Computed values

HSE06 predicts that Ba2RhZrO6 in Fm-3m has a largest absolute integrated magnetization in any Rh atomic sphere of 0.64 Bohr magnetons.
HSE06 gives pyrochlore Y2Rh2O7 a largest absolute integrated magnetization in any Rh atomic sphere of 0.67 Bohr magnetons.
HSE06 predicts that TlCu2F8 in I422 has a largest absolute integrated magnetization in any Cu atomic sphere of 0.81 Bohr magnetons.
HSE06 gives double perovskite La2CoFeO6 in No. 14 a largest absolute integrated magnetization in any Fe atomic sphere of 3.98 Bohr magnetons and a largest absolute integrated magnetization in any Co atomic sphere of 0.16 Bohr magnetons.
HSE06 predicts that Mn3In2O8 in No. 2 has a largest absolute integrated magnetization in any Mn atomic sphere of 3.32 Bohr magnetons.
HSE06 gives Cu3O4 in No. 14 a largest absolute integrated magnetization in any Cu atomic sphere of 0.66 Bohr magnetons.
HSE06 gives SrNiN in No. 131 a largest absolute integrated magnetization in any Ni atomic sphere of 0.72 Bohr magnetons and a largest absolute integrated magnetization in any N atomic sphere of 0.34 Bohr magnetons.
HSE06 predicts that FrCuMnF6 in No. 2 has a largest absolute integrated magnetization in any Mn atomic sphere of 3.33 Bohr magnetons and a largest absolute integrated magnetization in any Cu atomic sphere of 0.82 Bohr magnetons.
HSE06 predicts that Mn(CO3)(O2) in No. 1 has a largest absolute integrated magnetization in any Mn atomic sphere of 4.12 Bohr magnetons and a largest absolute integrated magnetization in any O atomic sphere of 0.58 Bohr magnetons.
HSE06 gives Rb2Fe2Br7 in P1 a largest absolute integrated magnetization in any Fe atomic sphere of 3.92 Bohr magnetons and a largest absolute integrated magnetization in any Br atomic sphere of 0.15 Bohr magnetons.
HSE06 gives NaLi4Ag3F12 in No. 204 a largest absolute integrated magnetization in any Ag atomic sphere of 0.48 Bohr magnetons.
HSE06 gives Li2MnCr3O8 in C2/m a largest absolute integrated magnetization in any Mn atomic sphere of 2.82 Bohr magnetons and a largest absolute integrated magnetization in any Cr atomic sphere of 2.57 Bohr magnetons.